First-principles data

[DFT (r2SCAN)] amorphous InGaZnO4, O atom (bonded to 1 In, 1 Ga and 1 Zn; 1.94 Å from the defect) at interstitial H (charge +1; as a hydroxyl; nearest metals Ga at 2.3 Å, Zn at 2.5 Å, Zn at 2.5 Å, In at 2.6 Å and Zn at 2.7 Å) (remark: not checked against measurements; a learned potential made the glass; without the cell's charged background, about 0.2 eV higher per unit of positive charge; with the core hole its sign may differ): O 1s binding energy shift in the initial-state approximation, relative to the O mean in the pristine film = 0.21 eV, initial-state ΔBE(O 1s) vs. the same atom without the defect = 0.19 eV